DFT results

DFT (r2SCAN) run on monoclinic hafnium oxide [P21/c], C(O)–Sn(Hf) center, on the O site with 3 Hf neighbours at a mean 2.08 Å, net spin 2 μB at charge 0 and 1 μB at charge -1, in a metastable form at charge -1 (remark: one charge is never the lowest (negative U); the spin is unsure; the host also self-traps holes; such energies were too low in their lab check) finished: vertical emission energy if radiative (hole capture at charge -1) = 1.43 eV, vertical photoionization energy (hole release from charge 0) = 3.40 eV
DD-r²SCAN run on zinc-blende GaAs [F-43m], Ir on Ga's site, net spin 0 μB at charge +2 and 1 μB at charge +1 (remark: such values missed their lab check) finished: vertical emission energy if radiative (electron capture at charge +2) = 1.07 eV, vertical photoionization energy (hole release from charge +2) = 0.28 eV
DD-r²SCAN run on cubic yttrium oxide [Ia-3], Zn(Y) center, on the Y site with 6 O neighbours at a mean 2.28 Å, net spin 3 μB at charge +2 and 2 μB at charge +1, in a metastable form at charge +2 (remark: the same atoms are lower as another defect; such values missed their lab check) finished: vertical emission energy if radiative (electron capture at charge +2) = 4.66 eV
hybrid DFT (HSE06) run on monoclinic zirconia, Zr(i) center, net spin 1 μB at charge +3 and 0 μB at charge +2 (remark: such energies were too low in their lab check) finished: vertical emission energy if radiative (electron capture at charge +3) = 0.91 eV, vertical photoionization energy (electron release from charge +2) = 2.41 eV
DD-r²SCAN run on zinc-blende GeSi, Ir(Si) center, an ordered alloy, net spin 0 μB at charge +1 and 1 μB at charge 0 (remark: such values missed their lab check) finished: vertical emission energy if radiative (electron capture at charge +1) = 0.48 eV, vertical photoionization energy (electron release from charge 0) = 0.70 eV, vertical emission energy if radiative (hole capture at charge 0) = 0.40 eV, vertical photoionization energy (hole release from charge +1) = 0.62 eV
DFT (r2SCAN) run on anatase TiO2 [I41/amd], Cr on Ti's site, net spin 2 μB at charge 0 and 3 μB at charge -1 (remark: such energies were too low in their lab check) finished: vertical emission energy if radiative (electron capture at charge 0) = 0.12 eV, vertical photoionization energy (electron release from charge -1) = 1.93 eV
DD-r²SCAN run on 3C-silicon carbide, Pt(Si) center, net spin 0 μB at charge +2 and 1 μB at charge +1 (remark: the same atoms are lower as another defect; such values missed their lab check) finished: vertical emission energy if radiative (electron capture at charge +2) = 1.49 eV, vertical photoionization energy (electron release from charge +1) = 2.06 eV, vertical emission energy if radiative (hole capture at charge +1) = 0.54 eV, vertical photoionization energy (hole release from charge +2) = 1.11 eV
hybrid DFT (HSE06) run on beta-silicon nitride, Ti(Si)–V(N) center, on the N site with 3 Si neighbours at a mean 1.73 Å, net spin 0 μB at charge -1 and 1 μB at charge -2, in a metastable form at charge -2 (remark: such energies were too low in their lab check) finished: vertical emission energy if radiative (electron capture at charge -1) = 0.95 eV, vertical photoionization energy (electron release from charge -2) = 2.23 eV, vertical emission energy if radiative (hole capture at charge -2) = 3.53 eV, vertical photoionization energy (hole release from charge -1) = 4.81 eV
DD-r²SCAN run on diamond cubic Si [Fd-3m], Al on Si's site next to interstitial Fe, net spin 4 μB at charge +1 and 3 μB at charge 0 (remark: such values missed their lab check) finished: vertical emission energy if radiative (electron capture at charge +1) = 0.90 eV, vertical photoionization energy (electron release from charge 0) = 1.10 eV, vertical photoionization energy (hole release from charge +1) = 0.25 eV
HISS run on low quartz (silica), C(O)–F(O) center, net spin 0 μB at charge +3 and 1 μB at charge +2 (remark: one charge is never the lowest (negative U); the pair isn't bound at some charges; an unsure charge correction; such values missed their lab check) finished: vertical emission energy if radiative (electron capture at charge +3) = 5.59 eV, vertical photoionization energy (electron release from charge +2) = 8.96 eV, vertical photoionization energy (hole release from charge +3) = 3.38 eV
hybrid DFT (HSE06) run on zircon-type hafnium silicate, B(Si) center, net spin 1 μB at charge 0 and 0 μB at charge -1 (remark: such energies were too low in their lab check) finished: vertical emission energy if radiative (electron capture at charge 0) = 4.59 eV, vertical photoionization energy (electron release from charge -1) = 7.05 eV, vertical emission energy if radiative (hole capture at charge -1) = 0.20 eV, vertical photoionization energy (hole release from charge 0) = 2.66 eV
DD-r²SCAN run on cuprite (cuprous oxide), Cl(O) center, net spin 1 μB at charge 0 and 0 μB at charge -1, in a metastable form at charge 0 (remark: it has rearranged away from the named sites; one charge is never the lowest (negative U); such values missed their lab check) finished: vertical emission energy if radiative (electron capture at charge 0) = 1.19 eV, vertical photoionization energy (electron release from charge -1) = 1.59 eV, vertical emission energy if radiative (hole capture at charge -1) = 0.56 eV, vertical photoionization energy (hole release from charge 0) = 0.96 eV
DFT (r2SCAN) run on hexagonal lanthanum oxide [P-3m1], Ni(La) center, net spin 2 μB at charge -1 and 1 μB at charge -2, in a metastable form at charge -1 (remark: it has rearranged away from the named sites; the host also self-traps holes; such energies were too low in their lab check) finished: vertical emission energy if radiative (hole capture at charge -2) = 1.46 eV, vertical photoionization energy (hole release from charge -1) = 3.58 eV
DFT (r2SCAN) run on wurtzite aluminum nitride [P63mc], Hf(Al)–V(N) center, net spin 0 μB at charge +2 and 1 μB at charge +1 (remark: the pair isn't bound at some charges; such energies were too low in their lab check) finished: vertical emission energy if radiative (electron capture at charge +2) = 1.94 eV, vertical photoionization energy (electron release from charge +1) = 3.36 eV, vertical emission energy if radiative (hole capture at charge +1) = 1.55 eV, vertical photoionization energy (hole release from charge +2) = 2.97 eV
hybrid DFT (HSE06) run on C-type scandium oxide, V(Sc) center, on the Sc site with 6 O neighbours at a mean 2.12 Å, net spin 1 μB at charge -2 and 0 μB at charge -3 (remark: one charge is never the lowest (negative U); such energies were too low in their lab check) finished: vertical emission energy if radiative (electron capture at charge -2) = 2.88 eV, vertical photoionization energy (electron release from charge -3) = 5.25 eV, vertical emission energy if radiative (hole capture at charge -3) = 0.46 eV, vertical photoionization energy (hole release from charge -2) = 2.83 eV
DD-r²SCAN run on diamond (carbon), Al(C)–V(C) center, net spin 2 μB at charge -1 and 1 μB at charge -2 (remark: such values missed their lab check) finished: vertical emission energy if radiative (electron capture at charge -1) = 2.51 eV, vertical photoionization energy (electron release from charge -2) = 2.72 eV, vertical emission energy if radiative (hole capture at charge -2) = 2.87 eV, vertical photoionization energy (hole release from charge -1) = 3.07 eV
DD-r²SCAN run on HZO (HfZrO4) [Pc], Y(Zr) center, net spin 1 μB at charge 0 and 0 μB at charge -1 (remark: the same atoms are lower as another defect; such values missed their lab check) finished: vertical emission energy if radiative (electron capture at charge 0) = 4.01 eV
hybrid DFT (HSE06) run on rhombohedral perovskite LaAlO3, bismuth substituting for aluminum, total magnetization (μB): 0 for q = +2, 1 for q = +1 (remark: one charge is never the lowest (negative U); such energies were too low in their lab check) finished: vertical emission energy if radiative (electron capture at charge +2) = 1.00 eV, vertical photoionization energy (electron release from charge +1) = 3.70 eV, vertical emission energy if radiative (hole capture at charge +1) = 1.76 eV, vertical photoionization energy (hole release from charge +2) = 4.46 eV
DFT (r2SCAN) run on 2H-molybdenum disulfide [P63/mmc], C(S) center, net spin 0 μB at charge 0 and 1 μB at charge -1 (remark: such energies were too low in their lab check) finished: vertical emission energy if radiative (electron capture at charge 0) = 0.51 eV, vertical photoionization energy (electron release from charge -1) = 0.69 eV, vertical emission energy if radiative (hole capture at charge -1) = 0.30 eV, vertical photoionization energy (hole release from charge 0) = 0.48 eV
hybrid DFT (HSE06) run on zinc-blende GaP [F-43m], Rh on Ga's site, net spin 1 μB at charge +1 and 0 μB at charge 0 (remark: the spin is unsure; a lower electronic state was found; such energies were too low in their lab check) finished: vertical emission energy if radiative (electron capture at charge +1) = 1.49 eV, vertical photoionization energy (electron release from charge 0) = 2.04 eV, vertical emission energy if radiative (hole capture at charge 0) = 0.22 eV, vertical photoionization energy (hole release from charge +1) = 0.77 eV
HISS run on α-alumina [R-3c], Li(Al) center, net spin 1 μB at charge -1 and 0 μB at charge -2 (remark: such values missed their lab check) finished: vertical emission energy if radiative (electron capture at charge -1) = 5.74 eV, vertical photoionization energy (electron release from charge -2) = 8.98 eV, vertical emission energy if radiative (hole capture at charge -2) = 0.46 eV, vertical photoionization energy (hole release from charge -1) = 3.71 eV
HISS run on α-beryllium oxide, F(O) center, net spin 1 μB at charge 0 and 0 μB at charge -1 (remark: one charge is never the lowest (negative U); such values missed their lab check) finished: vertical emission energy if radiative (electron capture at charge 0) = 0.29 eV, vertical photoionization energy (electron release from charge -1) = 5.26 eV, vertical emission energy if radiative (hole capture at charge -1) = 5.58 eV, vertical photoionization energy (hole release from charge 0) = 10.55 eV
hybrid DFT (HSE06) run on cubic boron nitride, N(i) center, net spin 2 μB at charge +1 and 1 μB at charge 0 (remark: such energies were too low in their lab check) finished: vertical emission energy if radiative (electron capture at charge +1) = 3.32 eV, vertical photoionization energy (electron release from charge 0) = 4.68 eV, vertical emission energy if radiative (hole capture at charge 0) = 1.11 eV, vertical photoionization energy (hole release from charge +1) = 2.47 eV
DFT (r2SCAN) run on zinc-blende indium phosphide [F-43m], Ge(P) center, net spin 1 μB at charge 0 and 0 μB at charge -1 (remark: such energies were too low in their lab check) finished: vertical emission energy if radiative (electron capture at charge 0) = 0.78 eV, vertical photoionization energy (hole release from charge 0) = 0.25 eV